Computed values

## HfCuAl2 (P4/mmm), V substituting for Hf, 1 in 8
HSE06 results
DOS within ~0.4 eV of E<sub>F</sub>: 0.294 states/eV per atom

## Pb<sub>2</sub>AlBiO<sub>6</sub> (lead aluminum bismuth oxide) (Fm-3m, cubic)
HSE06 results
density: 9.775 g/cm3
mean NN distance: 2.114 angstrom
lattice constant a: 7.975 angstrom
average distance d<sub>avg</sub> from Pb to the 12 nearest atoms: 2.820 angstrom

## Ni3AgSn2Sb (Cm), (010) surface, 6.2 Å film
r2SCAN results
surface energy σ: 0.97 J/m^2

## YNi2B2C (I4/mmm), (100) surface, 7.0 Å film
LDA results
electron work function: 4.32 eV

## Ru<sub>4</sub>Co<sub>3</sub>Au<sub>2</sub> intermetallic (Fmm2, orthorhombic)
HSEsol results
remark: not the ground state; doubtful: it relaxed to a cell whose proportions differ from the given one's by over 8%
calculated energy gap: 0.00 eV

## cattierite (cobalt disulfide), point defect V<sub>Co</sub><sup>0</sup>, 24-atom cell, Co-rich
r2SCAN results
formation enthalpy: 1.57 eV

## BaNb<sub>4</sub>O<sub>6</sub> (barium niobium oxide) (Cmmm, orthorhombic), point defect Ta<sub>Nb</sub> (5-fold site), 1 in 12
PBEsol results
DOS within ~0.4 eV of E<sub>F</sub>: 0.266 states/eV per atom

## AgCuIn<sub>2</sub>Bi<sub>2</sub> intermetallic (F222, orthorhombic), (110) surface, 4.8 Å film
PBEsol results
DOS within ~0.2 eV of E<sub>F</sub>: 0.282 states/eV per atom